Task: estimate the ωB97M-V//r²SCAN+rVV10 result for the etch step (*Si)SiBr3 → *SiBr + SiBr2(g) (SiBr2 leaving) on Si(111) whose top-layer Si atoms each carry one H (1.15 nm² cell) (remark: r2SCAN+rVV10 missed its lab check on barriers).
Answer: activation energy Ea 1.75 eV, Ea,rev (from the adsorbed products) 0.45 eV and overall energy barrier, desorption included (largest energy rise from any state to any later state) 1.75 eV

Q: What does RPBE//r²SCAN+rVV10 give for the ligand transfer F* + BBr3 → Br* + BFBr2, which hands Br to the added Al atom (originally bonded to 5 F) on α-AlF3(01-12) with one extra AlF3 formula unit (1.92 nm² cell) (remark: r2SCAN+rVV10 missed its lab check on barriers; the barrier may be largely the molecule's release from another site)?
A: The energy barrier from the adsorbed state is 0.55 eV, the apparent activation barrier relative to the separated reactants is 0.80 eV, the Ea,rev (from the adsorbed products) is 0.82 eV and the overall energy barrier, desorption included (largest energy rise from any state to any later state) is 0.80 eV.

Q: What does ωB97M-V//r²SCAN+rVV10 with a CCSD(T) cluster correction give for the reaction H2(g) + Br* → H* + HBr(g) (exchange with a surface group; the two bonds swap partners) at a surface Ge atom on Ge(001)-(2×1):Br (2.56 nm² cell) (remark: not checked against measurements)?
A: The energy barrier measured from the adsorbed state is 1.99 eV, the relative energy of the transition state (zero = separated reactants) is 1.94 eV and the activation energy of the reverse reaction starting from the adsorbed products is 1.49 eV.

Q: What does r²SCAN+rVV10 give for the reaction CH3O3S* → CH3O2S* + O* at a full inhibitor layer of methanesulfonic acid (bound by MeSO3H → CH3SO3* + ½ H2; 6.1 per nm²) on bare W(110) surface (1.48 nm² cell) (remark: this method missed its lab check on layers' densities and losses)?
A: The activation energy barrier is 1.52 eV.